First-principles data

Crystal & Symmetry & System & Theory & Remark & Result \\
\hline
wurtzite BeO & - & interstitial hydrogen (H$_{i}$), charge state +1, free-carrier scattering neglected, defect concentration 1 × 10²⁰ cm⁻³, directionally averaged & PBEsol (partly with r²SCAN force constants) + T-matrix and Boltzmann transport & the same calculation in r2SCAN missed its lab check on dopants that give free carriers; the defect's scattering is probably a little low; rough, as an atom is too loosely held to be harmonic & κ$_{lat}$ at 300 K with boundary scattering (L = 20 nm) 44.7 W/(m·K); κ$_{lat}$ at 300 K with boundary scattering (L = 100 nm) 96.7 W/(m·K); κ$_{lat}$ at 300 K with boundary scattering (L = 1000 nm) 145 W/(m·K) \\
diamond cubic Si & Fd$\bar{3}$m & interstitial platinum (Pt$_{i}$), neutral, defect concentration 1 × 10²⁰ cm⁻³ & HSE06 (partly with r²SCAN force constants) + T-matrix and Boltzmann transport & the same calculation in r2SCAN missed its lab check; from a small supercell, whose images affect the defect strongly; rough, as an atom is too loosely held to be harmonic & lattice thermal conductivity κ$_{L}$ at 300 K with the defect modeled as a massless force-constant perturbation 97.5 W/(m·K) \\
zincblende BP & - & carbon substituting for boron (CB), 1 × 10²⁰ cm⁻³ neutral defects, each with 1 unpaired spin & HSE06 (partly with r²SCAN force constants) + T-matrix and Boltzmann transport & the same calculation in r2SCAN missed its lab check; leaves out scattering by the defect's spin or reorientation; from a small supercell, whose images affect the defect strongly & lattice thermal conductivity κ$_{L}$ at 300 K in the mass-only approximation for defect scattering 535 W/(m·K); lattice thermal conductivity at 300 K with defect scattering from force-constant changes only 456 W/(m·K) \\
4H-SiC & P63mc & Cu on Si's site, 4H polytype, hexagonal (h) Si site, neutral, 3 unpaired electrons, averaged over directions & HSE06 (partly with r²SCAN force constants) + T-matrix and Boltzmann transport & the same calculation in r2SCAN missed its lab check; leaves out scattering by the defect's spin or reorientation; rough, as it's largely extrapolated to long waves; from a small supercell, whose images affect the defect strongly & lattice thermal conductivity (LTC) with 1 × 10^21 defects/cm^3 at T = 300 K 85.8 W/(m·K) \\
cubic GaAs & - & carbon substituting for arsenic (CAs), defect charge -1, carrier-phonon scattering not included & r²SCAN + T-matrix and Boltzmann transport & this method missed its lab check on dopants that give free carriers; the defect's scattering is probably a little low & κ$_{lat}$(300 K) at a defect concentration of 1×10¹⁷ cm⁻³ 42.5 W/(m·K); κ$_{ph}$ (T = 300 K, n$_{def}$ = 1 × 10¹⁸ cm⁻³) 42.3 W/(m·K); lattice thermal conductivity (LTC) with 1 × 10^19 defects/cm^3 at T = 300 K 40.2 W/(m·K); lattice thermal conductivity κ$_{L}$ (300 K, 1e20 defects/cm³) 30.4 W/(m·K); lattice thermal conductivity (LTC) with 1 × 10^21 defects/cm^3 at T = 300 K 15.3 W/(m·K) \\
alpha-Al$_{2}$O$_{3}$ & - & interstitial sodium (Na$_{i}$), charge state +1, free-carrier scattering neglected, defect concentration 1 × 10²⁰ cm⁻³, directionally averaged & r²SCAN + T-matrix and Boltzmann transport & this method missed its lab check on dopants that give free carriers; the defect's scattering is probably a little low & κ$_{lat}$ at 300 K with boundary scattering (L = 20 nm) 11.4 W/(m·K); κ$_{lat}$ at 300 K with boundary scattering (L = 100 nm) 18.9 W/(m·K); κ$_{lat}$ at 300 K with boundary scattering (L = 1000 nm) 28.5 W/(m·K) \\
monoclinic HfO$_{2}$ & P2$_{1}$/c & vanadium substituting for hafnium, charge state +1, free-carrier scattering neglected, defect concentration 1 × 10²⁰ cm⁻³, directionally averaged & HSE06 (partly with r²SCAN force constants) + T-matrix and Boltzmann transport & the same calculation in r2SCAN missed its lab check on dopants that give free carriers; the defect's scattering is probably a little low; the host's anharmonic force constants fit less well than usual & κ$_{lat}$ at 300 K with boundary scattering (L = 20 nm) 4.49 W/(m·K); κ$_{lat}$ at 300 K with boundary scattering (L = 100 nm) 6.37 W/(m·K); κ$_{lat}$ at 300 K with boundary scattering (L = 1000 nm) 8.52 W/(m·K) \\
ZB InAs & - & gallium substituting for indium (GaIn), zero net charge & r²SCAN + T-matrix and Boltzmann transport & this method missed its lab check; the host's gap nearly or wholly closes in this functional & κ$_{lat}$(300 K) at a defect concentration of 1×10¹⁷ cm⁻³ 24.2 W/(m·K); κ$_{ph}$ (T = 300 K, n$_{def}$ = 1 × 10¹⁸ cm⁻³) 24.1 W/(m·K); lattice thermal conductivity (LTC) with 1 × 10^19 defects/cm^3 at T = 300 K 23.5 W/(m·K); lattice thermal conductivity κ$_{L}$ (300 K, 1e20 defects/cm³) 19.9 W/(m·K); lattice thermal conductivity (LTC) with 1 × 10^21 defects/cm^3 at T = 300 K 11.4 W/(m·K) \\
c-BAs & - & fluorine substituting for arsenic (FAs), charge state -1, 1 unpaired electron, off-center F, free-carrier scattering neglected, defect concentration 1×10²⁰ cm⁻³ & HSE06 (partly with r²SCAN force constants) + T-matrix and Boltzmann transport & the same calculation in r2SCAN missed its lab check on dopants that give free carriers; leaves out scattering by the defect's spin or reorientation & lattice thermal conductivity κ$_{L}$ at 300 K in the mass-only approximation for defect scattering 253 W/(m·K); lattice thermal conductivity at 300 K with defect scattering from force-constant changes only 104 W/(m·K) \\
cubic GaP & - & fluorine substituting for phosphorus (FP), uncharged, F shifted off its lattice site, akin to an interstitial next to a vacancy, 1E20 defects per cm³ & PBEsol (partly with r²SCAN force constants) + T-matrix and Boltzmann transport & the same calculation in r2SCAN missed its lab check; rough, as an atom is too loosely held to be harmonic & lattice thermal conductivity κ$_{L}$ at 300 K in the mass-only approximation for defect scattering 93.9 W/(m·K); lattice thermal conductivity at 300 K with defect scattering from force-constant changes only 28.3 W/(m·K) \\
hexagonal GaN & - & molybdenum substituting for gallium (MoGa), defects of charge +3, no scattering by free electrons or holes, mean over crystal directions & PBEsol (partly with r²SCAN force constants) + T-matrix and Boltzmann transport & the same calculation in r2SCAN missed its lab check on dopants that give free carriers; the defect's scattering is probably a little low; from a small supercell, whose images affect the defect strongly & κ$_{lat}$(300 K) at a defect concentration of 1×10¹⁷ cm⁻³ 224 W/(m·K); κ$_{ph}$ (T = 300 K, n$_{def}$ = 1 × 10¹⁸ cm⁻³) 219 W/(m·K); lattice thermal conductivity (LTC) with 1 × 10^19 defects/cm^3 at T = 300 K 190 W/(m·K); lattice thermal conductivity κ$_{L}$ (300 K, 1e20 defects/cm³) 116 W/(m·K); lattice thermal conductivity (LTC) with 1 × 10^21 defects/cm^3 at T = 300 K 49.2 W/(m·K) \\
corundum-type Ga$_{2}$O$_{3}$ & - & arsenic substituting for oxygen (AsO), charge state -1, free-carrier scattering neglected, defect concentration 1 × 10²⁰ cm⁻³, directionally averaged & PBEsol (partly with r²SCAN force constants) + T-matrix and Boltzmann transport & the same calculation in r2SCAN missed its lab check on dopants that give free carriers; the defect's scattering is probably a little low & lattice thermal conductivity at 300 K with defect scattering from force-constant changes only 10.8 W/(m·K) \\
w-AlN & - & carbon substituting for nitrogen (CN), charge state -1, free-carrier scattering neglected, defect concentration 1 × 10²⁰ cm⁻³, directionally averaged & PBEsol (partly with r²SCAN force constants) + T-matrix and Boltzmann transport & the same calculation in r2SCAN missed its lab check on dopants that give free carriers; the defect's scattering is probably a little low; the change in the bonds probably reaches beyond the atoms calculated & κ$_{lat}$ at 300 K with boundary scattering (L = 20 nm) 33.7 W/(m·K); κ$_{lat}$ at 300 K with boundary scattering (L = 100 nm) 87.4 W/(m·K); κ$_{lat}$ at 300 K with boundary scattering (L = 1000 nm) 180 W/(m·K) \\
ZnInGaO4 & R3m & Fe on In's site, ordered model, neutral, 5 unpaired electrons, 1e20 defects/cm³, averaged over directions & PBEsol (partly with r²SCAN force constants) + T-matrix and Boltzmann transport & the same calculation in r2SCAN missed its lab check; leaves out scattering by the defect's spin or reorientation; the real, disordered material conducts heat much less well & κ$_{lat}$ at 300 K with boundary scattering (L = 20 nm) 5.26 W/(m·K); κ$_{lat}$ at 300 K with boundary scattering (L = 100 nm) 9.28 W/(m·K); κ$_{lat}$ at 300 K with boundary scattering (L = 1000 nm) 15.7 W/(m·K) \\
diamond (C) & - & silver substitutional (AgC), 1×10^20 uncharged defects per cm³, each with 3 unpaired electrons & PBEsol (partly with r²SCAN force constants) + T-matrix and Boltzmann transport & the same calculation in r2SCAN missed its lab check; leaves out scattering by the defect's spin or reorientation; from a small supercell, whose images affect the defect strongly & κ$_{lat}$ at 300 K with boundary scattering (L = 20 nm) 64.2 W/(m·K); κ$_{lat}$ at 300 K with boundary scattering (L = 100 nm) 175 W/(m·K); κ$_{lat}$ at 300 K with boundary scattering (L = 1000 nm) 333 W/(m·K) \\
beta-Si$_{3}$N$_{4}$ & P6$_{3}$/m & oxygen substituting for nitrogen (ON), N site at Wyckoff 2c (3-fold axis), q = +1, without phonon–carrier scattering, defect density 1e20 cm⁻³ & PBEsol (partly with r²SCAN force constants) + T-matrix and Boltzmann transport & the same calculation in r2SCAN missed its lab check on dopants that give free carriers; the defect's scattering is probably a little low; this method makes the pure crystal's conductivity far too high & lattice thermal conductivity perpendicular to the c axis at 300 K 104 W/(m·K); lattice contribution to the thermal conductivity in the c direction at 300 K 241 W/(m·K) \\